First-principles data

a-In–Ga–Zn–O with cation ratio In:Ga:Zn = 2:1:1, O atom (neighbours Ga at 1.85 Å (which has 4 O), In at 2.10 Å (5 O), In at 2.17 Å (5 O); 2.63 Å from the defect) at an O vacancy holding one H (charge +1; as H on metal; the missing O was bonded to 2 In and 2 Zn; nearest metals Zn at 1.8 Å, Zn at 2.0 Å, In at 2.3 Å, In at 2.6 Å and Ga at 3.4 Å) by HSE06 ΔSCF on r2SCAN geometries (remark: not checked against measurements; a learned potential made the glass; without the cell's charged background, about 0.2 eV higher per unit of positive charge) → core-level O 1s binding-energy shift (relative to its element's mean in the defect-free film) 0.63 eV
amorphous InGaZnO4 capped with amorphous Al2O3, O atom (bonded to 1 H at 0.99 Å, 1 Ga at 1.88 Å and 1 In at 2.23 Å; bonded to the added H; 3.8 Å into the amorphous InGaZnO4 from the interface) at interstitial H (charge +1; 4.7 Å into the amorphous InGaZnO4 from the interface) in a stack by r2SCAN ΔSCF on HSE06 geometries (remark: atoms' shifts narrowly missed their lab check; one small model of the interface; includes a wider rearrangement of the stack; not converged with the cell's size) → core-level O 1s binding-energy shift (relative to the mean line inside the amorphous InGaZnO4 without the defect) 1.84 eV